Computed values

We ran PBEsol on HSE06 geometries on Mg on Si's site next to interstitial Cu in alpha-quartz SiO2 [P3221] (charge +2, spin 3/2, about C1 symmetry, nucleus: Cu with 3 O at 1.85 to 1.94 Å, part of the defect, 3.95 Å from the atom with the most spin) (remark: transition-metal guests' couplings missed their lab check; much of the isotropic part may be the PAW potential's error; the orbital term is left out, and may be large) and found that its Fermi contact contribution to the ⁶³Cu hyperfine coupling is -28.7 MHz.

We ran r2SCAN on HSE06 geometries on a defect pair of substitutional C on the O site and a Cu interstitial in alpha-alumina (charge 0, spin 1/2, about C1 symmetry, nucleus: Cu with 1 C at 1.91 Å, 5 O at 2.04 to 2.10 Å and 2 Al at 2.21 to 2.23 Å, part of the defect and with the most spin) (remark: transition-metal guests' couplings missed their lab check; much of the isotropic part may be the PAW potential's error; the orbital term is left out, and may be large) and found that its Fermi contact contribution to the ⁶³Cu hyperfine coupling is 522 MHz.

When a defect pair of substitutional Zr on the Hf site and a Cu interstitial in monoclinic hafnium oxide [P21/c] (charge 0, spin 1/2, about C1 symmetry, nucleus: Cu with 3 O at 1.95 to 2.19 Å, 1 Zr at 2.55 Å and 3 Hf at 2.63 to 2.74 Å, part of the defect, 2.55 Å from the atom with the most spin) is calculated with PBEsol on HSE06 geometries (remark: transition-metal guests' couplings missed their lab check; this charge is never the stable one), the Fermi contact contribution to the ⁶³Cu hyperfine coupling is 1812 MHz and the dipolar ⁶³Cu hyperfine coupling A_dip (A∥ = A_iso + 2A_dip) is 35.9 MHz.